{"formula": "YAl3N4", "sg": "Cm", "case": "Gd on Al's site, an ordered alloy, on the 2a site with 4 N neighbours at a mean 1.96 Å", "xc": "r2SCAN", "remark": "this charge state isn't settled", "distance from the Gd atom to its nearest neighbour, N (charge +1) [Å]": 2.21, "displacement of the Gd atom from the lattice site (charge +1) [Å]": 0.05}
{"formula": "Al7BN8", "sg": "Cm", "case": "Al-site Gd (Gd(Al)), an ordered alloy, on the 4b site with 4 N neighbours at a mean 1.90 Å", "xc": "r2SCAN", "distance from the Gd atom to its nearest neighbour, N (charge +2) [Å]": 2.16, "displacement of the Gd atom from the lattice site (charge +2) [Å]": 0.78, "distance from the Gd atom to its nearest neighbour, N (charge 0) [Å]": 2.15, "displacement of the Gd atom from the lattice site (charge 0) [Å]": 0.06, "distance from the Gd atom to its nearest neighbour, N (charge -1) [Å]": 2.20, "displacement of the Gd atom from the lattice site (charge -1) [Å]": 0.11}